Simulation summary

SbSe3Sn (#160) by r2SCAN+rVV10 => formation enthalpy -0.32 eV/atom
INaNi2O6 (#148) by r2SCAN+U => formation enthalpy -1.07 eV/atom
Ni16Si7V6 (#225) by DFT (r2SCAN) => formation enthalpy -0.50 eV/atom
Al4Ca2O18Si5 (#66) by DFT (r2SCAN) => formation enthalpy -3.20 eV/atom
Ba2TiSnO6 (Fm-3m) by DFT (r2SCAN) => formation enthalpy -2.94 eV/atom
double perovskite AlCa2O6Ta by DFT (r2SCAN) => formation enthalpy -3.38 eV/atom
AsBi3In4 (#215) by r2SCAN+rVV10 => formation enthalpy -0.09 eV/atom
KAsO3 (potassium metaarsenate) (#2) by DFT (r2SCAN) => formation enthalpy -1.67 eV/atom
AsCdP (#33) by DFT (r2SCAN) => formation enthalpy -0.15 eV/atom
GeN2Sc3 (#194) by DFT (r2SCAN) => formation enthalpy -1.70 eV/atom
BaGa3Mg5 (#63) by DFT (r2SCAN) => formation enthalpy -0.26 eV/atom
Bi4Cs3Tl7 (#12) by r2SCAN+rVV10 => formation enthalpy -0.26 eV/atom
Dy2InRh3 (#164) by DFT (r2SCAN) => formation enthalpy -0.87 eV/atom
Rb6Mn3Cl14 (P3) by r2SCAN+U => formation enthalpy -1.84 eV/atom
GaHo3S6 (#36) by DFT (r2SCAN) => formation enthalpy -2.02 eV/atom
Ca3Ga2Ge3O12 garnet by r2SCANh => formation enthalpy -2.49 eV/atom